Computed values

* BNH2 (R3m): PBE0 electronic band gap at the PBE0 level 7.30 eV